First-principles data

CsOsNO3 in Pnma, (010) surface, 10.9 Å film by DFT-PBEsol → electron affinity χ 4.10 eV
In₂Ga₂AsSb₃ in P3m1, (112̄0) surface, 8.8-Å-thick slab by DFT-HSE06 → electron affinity χ 3.63 eV